Relaxed structures from a DFT study of interstitial H near the interface of Al2O3 on cation-terminated In0.5Ga0.5As(001)

They can include metastable forms and reference structures, such as a clean host or a free molecule. Learned potentials proposed many of the starting structures, and made any amorphous part.

A periodic cell (Al58As48Ga28H3In28O98, net moment 1 μB), relaxed in r2SCAN:
263
Lattice="11.849 0 0 0 11.7451 0 0.4268 0.5867 31.418" pbc="T T T"
In 6.532 5.629 0.02
In 0.457 0.116 0.059
Ga 9.098 3.138 0.101
O 7.889 10.604 0.13
Ga 2.664 3.306 0.236
In 11.437 6.602 0.267
In 6.139 0.061 0.461
Ga 8.981 9.276 0.847
Ga 2.909 9.169 0.861
As 4.398 4.724 1.506
As 7.663 1.804 1.658
As 10.272 4.705 1.658
As 7.551 7.46 1.742
As 1.695 1.657 1.82
As 1.561 7.453 1.822
As 10.562 10.768 1.884
As 4.438 10.615 2.007
In 0.064 3.203 3.117
In 5.937 3.256 3.076
Ga 9.036 0.351 3.222
Ga 3.123 6.062 3.178
Ga 8.9 6.062 3.24
In 6.016 8.945 3.282
In 0.095 9.097 3.311
Ga 3.021 0.333 3.391
As 1.717 4.609 4.623
As 7.661 10.515 4.617
As 4.485 1.774 4.712
As 10.333 1.814 4.709
As 7.544 4.608 4.685
As 10.319 7.549 4.671
As 4.359 7.558 4.722
As 1.708 10.521 4.783
In 6.059 0.214 6.124
In 0.123 6.096 6.104
Ga 8.981 9.047 6.129
In 11.909 0.277 6.158
Ga 3.061 3.186 6.152
Ga 8.944 3.199 6.173
In 6 6.105 6.169
Ga 3.05 9.042 6.211
As 1.698 1.713 7.619
As 7.621 1.69 7.629
As 4.413 4.631 7.637
As 10.359 4.645 7.596
As 1.679 7.561 7.63
As 7.612 7.592 7.611
As 4.449 10.506 7.615
As 10.334 10.508 7.611
Ga 9.007 6.117 9.048
Ga 3.059 0.212 9.059
Ga 8.987 0.225 9.093
In 6.015 3.152 9.097
In 11.927 3.159 9.092
Ga 3.052 6.094 9.08
In 6.015 9.037 9.111
In 11.915 9.026 9.087
As 4.428 1.647 10.538
As 1.677 4.649 10.54
As 7.658 4.641 10.511
As 1.672 10.504 10.529
As 10.358 1.673 10.578
As 4.423 7.526 10.558
As 10.358 7.528 10.57
As 7.631 10.497 10.558
Ga 3.034 3.131 11.929
In 6.07 0.24 12.041
Ga 9.002 3.191 12.012
In 6.095 6.101 12.013
Ga 3.006 8.989 11.958
Ga 8.982 9.003 12.006
In 11.956 6.072 12.082
In 11.947 11.936 12.07
As 4.503 4.511 13.353
As 4.403 10.437 13.358
As 1.658 1.778 13.473
As 7.662 1.751 13.494
As 7.673 7.542 13.529
As 1.661 7.599 13.548
As 10.325 10.427 13.492
As 10.364 4.598 13.566
Ga 3.108 5.97 14.713
Ga 3.077 11.963 14.721
In 6.008 9.062 14.889
Ga 9.016 11.977 14.919
In 6.014 3.138 15.016
In 11.796 3.024 15.123
Ga 9.077 6.111 15.078
In 11.723 8.878 15.105
As 1.559 10.662 16.13
As 1.906 4.468 16.245
As 4.66 7.194 16.165
As 4.546 1.367 16.317
As 7.439 10.718 16.311
As 7.755 4.45 16.494
As 10.442 1.342 16.619
As 10.383 7.38 16.794
Ga 8.749 9.093 17.52
Ga 3.139 2.781 17.609
Ga 2.861 9.368 17.623
H 4.385 9.103 17.705
In 6.576 6.357 17.771
Ga 8.94 2.702 17.979
In 1.556 5.971 18.235
O 1.646 8.026 18.22
In 6.076 0.342 18.307
In 0.752 11.987 18.251
O 7.298 8.183 18.383
O 1.65 2.133 18.612
O 7.827 1.461 18.937
O 4.327 3.392 18.927
H 9.647 3.605 19.022
O 8.654 10.186 19.169
O 2.4 10.352 19.234
O 3.342 6.072 19.529
O 4.296 0.765 19.61
Al 1.135 8.771 19.734
Al 7.119 9.33 19.741
O 5.598 10.267 19.703
O 0.795 4.727 19.766
Al 4.604 4.88 19.78
O 6.053 5.901 19.779
O 11.315 9.353 19.775
Al 1.168 3.019 20.07
Al 10.118 10.729 20.13
O 11.648 11.776 20.059
Al 3.9 10.871 20.172
Al 4.389 2.309 20.582
O 12.076 7.242 20.636
Al 8.014 1.527 20.748
O 11.489 2.579 20.812
O 6.287 2.276 20.893
O 2.455 8.469 20.935
O 9.576 0.587 21.134
O 2.615 2.998 21.088
Al 3.155 6.907 21.059
Al 0.512 5.653 21.232
O 7.206 8.273 21.197
O 4.762 4.099 21.367
Al 6.242 6.76 21.358
Al 10.975 8.491 21.398
O 8.58 3.169 21.493
O 9.579 9.723 21.523
Al 11.425 0.922 21.667
Al 10.316 3.376 21.914
Al 6.76 3.737 21.912
O 3.238 10.729 21.882
O 7.339 11.97 21.91
O 2.182 5.73 22.001
O 4.611 6.964 22.003
O 4.319 1.317 22.189
O 10.974 5.027 22.153
O 6.972 5.487 22.35
O 1.262 1 22.41
Al 3.096 4.133 22.442
O 9.892 7.487 22.451
Al 8.468 8.649 22.518
O 0.384 9.234 22.468
Al 2.21 9.351 22.485
Al 5.998 1.142 22.613
Al 2.899 0.476 22.84
Al 8.989 11.52 22.802
O 10.866 11.551 23.106
O 11.02 2.41 23.238
O 6.539 2.75 23.361
Al 10.295 6.104 23.459
O 1.613 3.821 23.598
O 2.894 8.144 23.633
O 4.182 4.786 23.713
O 8.518 10.03 23.721
Al 1.048 2.141 23.801
Al 3.819 6.595 23.838
O 7.615 7.732 23.835
Al 11.845 10.326 23.844
O 8.83 1.22 23.935
Al 7.301 6.031 24.042
O 1.814 10.381 24.121
O 8.986 5.224 24.22
O 6.167 0.507 24.376
O 2.811 1.371 24.378
O 11.768 6.422 24.413
Al 7.335 1.82 24.609
Al 1.192 5.166 24.732
O 5.301 6.846 24.747
Al 10.322 1.694 24.869
Al 2.411 9.011 25.113
Al 8.172 8.975 25.122
O 12.102 1.491 25.227
Al 5.077 4.666 25.245
O 6.835 4.82 25.24
O 11.034 9.587 25.222
O 2.642 5.992 25.258
O 6.355 9.572 25.41
O 9.481 7.598 25.559
Al 8.568 4.168 25.698
Al 11.411 7.811 25.709
O 10.253 3.38 25.769
Al 6.083 11.258 25.846
Al 3.714 1.493 25.899
Al 5.405 8.185 25.917
O 4.668 3.044 25.97
O 7.841 2.555 26.076
O 1.252 8.338 26.224
O 3.736 8.777 26.229
O 9.757 0.518 26.252
O 1.05 4.336 26.301
O 4.578 11.822 26.543
O 8.601 9.723 26.713
Al 10.292 10.531 26.696
Al 0.753 1.071 26.833
O 4.554 5.375 26.901
Al 2.641 5.126 27.022
O 11.156 6.58 27.037
O 2.407 1.51 27.13
Al 11.432 3.682 27.08
Al 9.391 6.669 27.055
O 6.592 7.489 27.087
O 12.105 11.197 27.052
O 6.955 12.075 27.197
O 8.746 5.055 27.251
Al 8.474 1.291 27.356
Al 2.612 8.113 27.606
Al 4.879 3.677 27.74
O 11.56 2.086 27.861
O 1.934 6.468 27.986
Al 7.643 8.848 28.048
Al 5.62 6.344 28.13
O 3.124 3.827 28.205
O 10.835 9.461 28.201
Al 12.121 6.217 28.439
O 4.183 7.57 28.407
Al 5.429 12.117 28.359
O 4.927 2.104 28.47
O 8.834 2.671 28.536
O 6.292 4.623 28.471
O 8.878 7.473 28.471
O 6.068 9.72 28.452
Al 12.22 10.433 28.611
Al 8.038 4.225 28.717
O 11.76 4.507 28.68
O 1.969 9.543 28.687
Al 3.095 1.968 28.766
O 9.247 12.051 28.8
Al 10.556 1.432 29.215
O 3.725 11.914 29.153
Al 5.203 8.573 29.438
Al 10.009 8.484 29.459
O 8.453 9.51 29.528
O 6.197 7.121 29.749
O 11.446 7.193 29.671
O 11.752 11.787 29.71
Al 3.032 10.486 29.768
Al 8.091 11.169 29.788
O 6.535 12.04 29.83
O 1.725 2.142 29.913
Al 0.641 3.545 30.017
O 8.337 4.75 30.432
O 10.896 2.686 30.565
O 4.181 9.385 30.586
H 4.123 3.245 30.675
O 1.495 4.657 31.066
O 10.471 8.814 31.18
O 2.138 10.782 31.251

A periodic cell (Al58As48Ga28H3In28O98, charge +1), relaxed in r2SCAN:
263
Lattice="11.849 0 0 0 11.7451 0 0.4268 0.5867 31.418" pbc="T T T"
In 6.537 5.63 0.017
In 0.482 0.098 0.067
Ga 9.107 3.131 0.104
O 7.909 10.598 0.14
Ga 2.682 3.307 0.248
In 11.441 6.603 0.279
In 6.152 0.053 0.462
Ga 2.928 9.152 0.857
Ga 8.997 9.273 0.865
As 4.401 4.74 1.517
As 7.665 1.807 1.661
As 10.273 4.706 1.664
As 7.551 7.465 1.748
As 1.701 1.661 1.828
As 1.564 7.458 1.834
As 10.573 10.776 1.895
As 4.439 10.619 2.004
In 0.069 3.214 3.12
In 5.942 3.266 3.077
Ga 9.041 0.365 3.227
Ga 3.124 6.077 3.192
Ga 8.901 6.07 3.245
In 6.018 8.959 3.286
In 0.106 9.108 3.323
Ga 3.027 0.342 3.395
As 1.709 4.63 4.636
As 7.657 10.537 4.625
As 4.482 1.795 4.717
As 10.329 1.838 4.717
As 7.539 4.625 4.695
As 4.354 7.588 4.735
As 10.315 7.568 4.677
As 1.708 10.543 4.798
In 6.057 0.242 6.129
In 0.115 6.122 6.115
Ga 8.978 9.072 6.128
In 11.908 0.308 6.16
Ga 3.059 3.213 6.155
Ga 8.94 3.226 6.183
In 5.995 6.133 6.169
Ga 3.049 9.076 6.23
As 7.609 1.725 7.645
As 1.69 1.753 7.628
As 4.402 4.67 7.643
As 10.341 4.685 7.618
As 1.67 7.593 7.646
As 7.602 7.627 7.615
As 10.324 10.545 7.612
As 4.44 10.557 7.639
Ga 3.053 0.278 9.079
Ga 8.976 0.257 9.093
In 6.007 3.203 9.1
In 11.926 3.207 9.095
Ga 3.042 6.13 9.091
Ga 8.981 6.161 9.063
In 6.009 9.077 9.109
In 11.91 9.077 9.084
As 7.617 4.703 10.545
As 1.661 10.559 10.537
As 4.406 1.74 10.57
As 10.342 1.721 10.572
As 1.664 4.695 10.565
As 4.416 7.576 10.566
As 10.338 7.591 10.572
As 7.612 10.54 10.575
In 6.046 0.306 12.025
Ga 3.027 3.223 11.995
Ga 8.986 3.236 11.991
Ga 3.005 9.05 11.95
Ga 8.96 9.044 12.012
In 11.937 0.261 12.059
In 6.035 6.143 12.063
In 11.937 6.145 12.07
As 4.389 10.505 13.359
As 1.657 1.811 13.494
As 7.628 1.827 13.483
As 10.366 4.635 13.537
As 4.399 4.66 13.489
As 1.67 7.65 13.535
As 10.3 10.501 13.484
As 7.652 7.588 13.566
Ga 3.071 12.007 14.757
Ga 8.99 0.314 14.876
Ga 3.031 6.122 14.926
In 5.997 9.147 14.877
In 5.957 3.198 14.994
Ga 9.004 6.049 15.024
In 11.813 9.013 15.012
In 11.935 3.216 15.102
As 1.589 10.689 16.227
As 4.48 1.492 16.338
As 7.442 10.803 16.286
As 4.512 7.557 16.371
As 10.372 1.582 16.5
As 7.654 4.537 16.513
As 1.718 4.76 16.509
As 10.336 7.495 16.632
Ga 2.917 9.059 17.391
Ga 8.748 9.181 17.485
Ga 3.038 2.944 17.598
In 6.488 6.475 17.759
In 0.423 0.491 18.033
Ga 8.891 2.832 17.997
In 6.085 0.427 18.267
In 0.257 6.232 18.277
O 1.709 7.831 18.263
O 7.395 8.204 18.386
O 1.618 2.139 18.577
H 2.975 6.541 18.81
O 7.851 1.525 18.925
O 4.307 3.403 18.922
H 9.65 3.731 19.014
O 2.83 10.026 19.078
O 8.759 10.216 19.112
O 4.345 0.743 19.605
O 3.434 6.136 19.573
Al 1.389 8.976 19.577
O 0.772 4.667 19.73
O 5.737 10.284 19.664
Al 4.669 4.849 19.787
O 6.087 5.894 19.776
Al 7.238 9.34 19.755
O 11.535 9.339 19.77
O 11.69 11.775 19.977
Al 1.164 2.984 20.056
Al 10.218 10.67 20.113
Al 4.055 10.822 20.133
O 11.79 6.974 20.451
Al 4.384 2.286 20.581
Al 8.031 1.503 20.74
O 11.486 2.533 20.812
O 6.296 2.29 20.894
O 2.288 8.359 20.966
O 9.594 0.519 21.112
O 2.606 2.947 21.084
Al 0.469 5.526 21.228
Al 3.115 6.887 21.16
O 7.235 8.248 21.186
Al 11.033 8.367 21.318
O 4.722 4.091 21.369
Al 6.26 6.748 21.367
O 9.634 9.557 21.381
O 8.604 3.121 21.512
Al 11.451 0.872 21.642
O 3.225 10.655 21.795
Al 6.819 3.709 21.94
O 7.355 11.971 21.91
Al 10.332 3.306 21.954
O 2.138 5.661 21.971
O 4.616 6.936 21.998
O 4.333 1.255 22.174
O 10.983 4.933 22.228
O 1.278 0.944 22.39
Al 3.09 4.087 22.446
O 6.969 5.462 22.36
O 9.939 7.418 22.461
Al 8.54 8.581 22.486
O 0.36 9.091 22.494
Al 2.174 9.302 22.483
Al 6.006 1.121 22.629
Al 9.003 11.532 22.806
Al 2.908 12.146 22.807
O 10.884 11.464 23.029
O 11.046 2.327 23.247
O 6.549 2.722 23.377
Al 10.296 6.057 23.497
O 1.636 3.761 23.613
O 2.901 8.088 23.606
O 4.185 4.754 23.724
O 8.584 9.992 23.651
Al 1.073 2.07 23.803
O 7.655 7.711 23.813
Al 11.818 10.237 23.816
O 8.858 1.198 23.948
Al 3.846 6.56 23.902
Al 7.264 6.029 24.07
O 1.81 10.326 24.069
O 8.965 5.197 24.238
O 6.192 0.475 24.378
O 2.828 1.286 24.362
O 11.782 6.37 24.436
Al 7.355 1.788 24.625
Al 1.204 5.119 24.742
O 5.363 6.856 24.716
Al 10.341 1.684 24.907
Al 2.422 8.97 25.089
Al 8.214 8.957 25.088
O 12.12 1.45 25.237
Al 5.088 4.543 25.242
O 6.826 4.776 25.244
O 11.041 9.556 25.232
O 2.649 5.968 25.26
O 6.396 9.554 25.382
O 9.503 7.564 25.552
Al 8.572 4.15 25.708
Al 11.426 7.772 25.712
O 10.274 3.368 25.775
Al 3.715 1.418 25.897
Al 5.44 8.18 25.908
Al 6.108 11.226 25.854
O 4.681 2.957 25.973
O 7.864 2.531 26.082
O 1.268 8.311 26.21
O 3.755 8.744 26.194
O 9.771 0.499 26.265
O 1.074 4.298 26.313
O 4.593 11.762 26.543
O 8.62 9.703 26.691
Al 10.31 10.508 26.706
Al 0.762 1.04 26.849
O 4.568 5.318 26.87
Al 2.655 5.093 27.035
O 2.42 1.469 27.132
Al 11.45 3.664 27.096
Al 9.403 6.648 27.058
O 11.169 6.556 27.051
O 6.614 7.462 27.072
O 12.117 11.166 27.062
O 6.971 12.055 27.199
O 8.75 5.038 27.257
Al 8.488 1.272 27.375
Al 2.625 8.085 27.59
Al 4.893 3.632 27.749
O 11.571 2.064 27.868
O 1.946 6.443 27.984
Al 7.656 8.833 28.032
Al 5.636 6.311 28.106
O 3.142 3.793 28.209
O 10.841 9.442 28.21
O 4.201 7.538 28.372
O 6.063 9.696 28.415
Al 5.443 12.071 28.366
O 4.943 2.062 28.48
O 8.836 2.655 28.545
O 6.298 4.595 28.465
Al 12.134 6.2 28.456
O 8.887 7.461 28.467
Al 12.232 10.404 28.622
Al 8.045 4.209 28.725
O 11.779 4.487 28.69
O 1.981 9.509 28.679
Al 3.109 1.93 28.771
O 9.264 12.036 28.813
Al 10.581 1.407 29.233
O 3.734 11.878 29.151
Al 5.211 8.544 29.416
Al 10.01 8.469 29.466
O 8.448 9.495 29.521
O 6.207 7.096 29.73
O 11.454 7.18 29.682
O 11.772 11.764 29.718
Al 3.04 10.45 29.764
Al 8.111 11.154 29.802
O 6.546 12 29.835
O 1.74 2.12 29.917
Al 0.659 3.527 30.031
O 8.344 4.744 30.436
O 10.911 2.671 30.573
O 4.192 9.349 30.576
H 4.144 3.244 30.692
O 1.511 4.646 31.07
O 10.472 8.809 31.184
O 2.149 10.755 31.246

A periodic cell (Al58As48Ga28H3In28O98, charge +1), relaxed in r2SCAN:
263
Lattice="11.849 0 0 0 11.7451 0 0.4268 0.5867 31.418" pbc="T T T"
In 6.536 5.66 0.016
In 0.53 0.102 0.104
Ga 9.092 3.138 0.087
O 7.902 10.594 0.158
Ga 2.692 3.332 0.264
In 11.437 6.6 0.28
In 6.147 0.05 0.486
Ga 2.945 9.142 0.86
Ga 8.995 9.272 0.877
As 4.403 4.76 1.516
As 7.66 1.816 1.655
As 10.257 4.707 1.659
As 1.712 1.683 1.846
As 1.559 7.46 1.829
As 7.542 7.473 1.758
As 10.574 10.781 1.892
As 4.431 10.619 2.019
In 0.048 3.218 3.122
In 5.932 3.269 3.073
Ga 9.034 0.368 3.22
Ga 3.106 6.078 3.194
Ga 8.887 6.068 3.246
In 6.007 8.958 3.299
In 0.098 9.107 3.321
Ga 3.018 0.341 3.41
As 1.69 4.631 4.633
As 7.646 10.543 4.62
As 4.471 1.801 4.719
As 10.311 1.839 4.715
As 7.52 4.627 4.694
As 4.333 7.588 4.734
As 10.3 7.569 4.671
As 1.689 10.544 4.8
In 6.038 0.238 6.128
In 0.09 6.117 6.113
Ga 8.956 9.069 6.124
In 11.882 0.303 6.16
Ga 3.035 3.212 6.153
Ga 8.916 3.222 6.18
In 5.966 6.127 6.169
Ga 3.025 9.073 6.23
As 7.583 1.722 7.641
As 1.66 1.752 7.62
As 4.367 4.67 7.642
As 10.312 4.681 7.612
As 1.64 7.592 7.64
As 7.571 7.625 7.606
As 10.294 10.542 7.607
As 4.413 10.554 7.632
Ga 8.942 0.249 9.091
Ga 3.019 0.273 9.069
In 5.974 3.199 9.09
In 11.889 3.198 9.091
Ga 2.998 6.125 9.091
Ga 8.942 6.151 9.054
In 5.973 9.066 9.105
In 11.873 9.068 9.078
As 7.582 4.692 10.538
As 1.62 10.555 10.522
As 4.363 1.742 10.55
As 10.304 1.713 10.567
As 1.61 4.696 10.564
As 4.373 7.567 10.558
As 10.292 7.584 10.556
As 7.572 10.532 10.565
Ga 2.953 9.04 11.935
In 6 0.306 12.003
Ga 2.982 3.22 11.978
Ga 8.941 3.219 11.992
Ga 8.913 9.028 12.003
In 11.894 0.247 12.053
In 5.986 6.123 12.051
In 11.859 6.128 12.072
As 4.335 10.512 13.322
As 1.61 1.81 13.473
As 7.579 1.806 13.477
As 4.359 4.636 13.477
As 1.602 7.639 13.509
As 7.599 7.567 13.549
As 10.251 10.487 13.471
As 10.286 4.625 13.556
Ga 3.025 12.007 14.732
In 5.961 9.164 14.821
Ga 8.943 0.293 14.873
Ga 2.978 6.115 14.882
In 5.916 3.172 14.995
In 11.744 8.989 15.004
In 11.895 3.213 15.088
Ga 8.881 6.007 15.054
As 1.526 10.694 16.176
As 4.437 1.46 16.337
As 4.419 7.616 16.264
As 7.396 10.766 16.279
As 10.305 1.6 16.48
As 1.706 4.744 16.483
As 7.477 4.565 16.589
As 10.253 7.45 16.6
Ga 2.824 9.061 17.353
Ga 8.633 9.078 17.461
Ga 3.057 2.968 17.607
In 6.114 6.457 17.861
In 0.382 0.492 17.962
Ga 8.762 2.817 17.954
In 12.056 6.218 18.193
O 1.57 7.859 18.155
In 6.022 0.367 18.274
O 7.254 8.13 18.37
O 1.581 2.148 18.527
H 3.02 6.545 18.628
O 7.814 1.414 18.887
O 4.315 3.235 18.983
H 9.51 3.611 19.069
O 2.781 9.961 19.067
O 8.716 10.109 19.091
O 3.674 6.275 19.287
Al 1.352 8.871 19.577
O 4.26 0.674 19.659
O 0.646 4.675 19.669
Al 7.184 9.275 19.728
O 5.7 10.246 19.653
O 11.529 9.356 19.792
O 6.178 5.74 19.86
O 11.636 11.782 19.901
Al 1.034 3 19.963
Al 5.453 4.133 19.977
Al 10.176 10.639 20.065
Al 4.011 10.73 20.126
O 11.793 7.011 20.415
O 6.739 3.05 20.548
Al 3.925 2.176 20.601
Al 8.095 1.635 20.677
O 11.458 2.482 20.828
Al 3.25 6.743 20.907
O 2.324 8.218 20.917
O 9.548 0.479 21.075
O 2.351 2.876 21.101
Al 0.505 5.572 21.175
O 7.22 8.218 21.185
Al 11.029 8.375 21.314
O 4.534 3.79 21.418
Al 6.266 6.697 21.365
O 9.625 9.551 21.372
Al 11.492 0.805 21.576
O 8.844 3.077 21.719
O 7.225 0.489 21.796
O 2.194 5.615 21.818
O 3.232 10.553 21.783
O 4.622 6.891 21.969
Al 10.523 3.324 22.064
Al 7.25 3.766 22.103
O 4.271 1.178 22.184
O 11.086 4.976 22.264
O 1.281 0.861 22.427
Al 3.055 4.073 22.419
O 7.014 5.489 22.427
Al 2.214 9.171 22.414
O 9.942 7.425 22.462
Al 8.533 8.588 22.466
O 0.399 9.064 22.486
Al 5.901 1.092 22.756
Al 9.042 11.562 22.762
Al 2.859 11.967 22.906
O 10.903 11.444 22.96
O 11.147 2.35 23.348
O 6.584 2.688 23.324
Al 10.324 6.089 23.519
O 1.672 3.756 23.638
O 2.933 8.079 23.618
O 8.54 10.05 23.593
O 4.193 4.771 23.694
Al 1.117 2.045 23.823
Al 3.889 6.562 23.822
O 7.686 7.757 23.836
Al 11.876 10.259 23.772
O 8.922 1.177 23.945
O 1.889 10.357 24.013
Al 7.235 6.099 24.134
O 8.98 5.221 24.252
O 6.221 0.475 24.423
O 2.855 1.243 24.395
O 11.816 6.397 24.45
Al 7.422 1.773 24.597
Al 1.23 5.127 24.75
O 5.405 6.883 24.671
Al 10.388 1.704 24.953
Al 2.469 8.99 25.068
Al 8.241 9.016 25.066
Al 5.077 4.544 25.217
O 6.824 4.772 25.233
O 11.086 9.606 25.2
O 12.166 1.43 25.274
O 2.678 5.976 25.25
O 6.421 9.587 25.385
O 9.55 7.611 25.536
Al 8.588 4.17 25.72
Al 11.466 7.806 25.704
O 10.297 3.387 25.812
Al 3.73 1.428 25.93
Al 5.468 8.2 25.882
Al 6.141 11.236 25.923
O 7.897 2.539 26.043
O 4.683 2.97 25.973
O 1.304 8.358 26.195
O 3.793 8.771 26.182
O 9.8 0.53 26.301
O 1.092 4.318 26.327
O 4.623 11.787 26.585
O 8.653 9.746 26.67
Al 10.354 10.536 26.696
O 4.587 5.345 26.847
Al 0.8 1.053 26.886
Al 2.678 5.126 27.023
Al 9.433 6.689 27.042
O 6.637 7.481 27.046
Al 11.479 3.68 27.122
O 11.197 6.595 27.051
O 12.152 11.179 27.079
O 2.449 1.494 27.171
O 8.745 5.094 27.245
O 7.005 12.09 27.24
Al 8.512 1.324 27.406
Al 2.658 8.114 27.578
Al 4.905 3.673 27.745
O 11.597 2.076 27.896
O 1.968 6.478 27.972
Al 7.683 8.87 28.017
Al 5.649 6.348 28.092
O 3.161 3.835 28.216
O 10.868 9.46 28.202
O 8.907 7.5 28.449
O 4.226 7.564 28.365
O 6.088 9.717 28.392
Al 5.463 12.125 28.397
O 4.964 2.11 28.494
O 8.759 2.722 28.525
O 6.29 4.647 28.471
Al 12.159 6.229 28.453
Al 0.425 10.395 28.625
Al 8.031 4.275 28.724
O 11.797 4.517 28.706
O 2.029 9.53 28.676
Al 3.133 1.98 28.804
O 9.296 12.109 28.868
O 3.76 11.925 29.189
Al 10.683 1.368 29.279
Al 5.24 8.575 29.406
Al 10.026 8.496 29.461
O 8.479 9.545 29.494
O 6.239 7.134 29.717
O 11.481 7.215 29.677
O 11.836 11.745 29.74
Al 3.075 10.48 29.773
Al 8.133 11.194 29.818
O 1.744 2.147 29.932
O 6.558 12.02 29.856
Al 0.665 3.555 30.052
O 8.346 4.79 30.438
O 10.921 2.681 30.575
O 4.228 9.373 30.575
H 4.131 3.242 30.698
O 1.518 4.673 31.09
O 10.461 8.808 31.188
O 2.172 10.754 31.253
